Calculated properties

HISS predicts that the La-decorated O vacancy (2 adjacent Hf replaced with 2 La) in the vicinity of the a-HfO2-on-a-InGaZnO4 interface (a-HfO2 side of interface 1, d = 5.7 Å) (remark: one site in one model; a lower structure may be missing; a hybrid's energy for a metal is a doubtful reference; not checked against measurements) has a passivation reaction energy (negative if exothermic) exchanging atoms with double hcp La and hcp Hf (Fermi level at mid-gap of amorphous InGaZnO4) of 3.43 eV. DFT-r2SCAN gives an O vacancy with 2 La in place of 2 Hf beside it near the interface of orthorhombic HfO2(100) on amorphous SiO2 (in o-HfO2, 0.3 Å away from interface 1) (remark: one site in one model; not checked against measurements) a passivation reaction energy (negative if exothermic) exchanging atoms with double hcp La and hcp Hf (Fermi level at mid-gap of orthorhombic HfO2) of 0.52 eV.